## rutile TaO2 (space group #136)
DFT (PBE) results
density of states within about 0.2 eV of the Fermi level: 0.417 states/eV per atom

## VCoS4 (space group #65)
DFT-LDA results
density of states within about 0.2 eV of the Fermi level: 0.637 states/eV per atom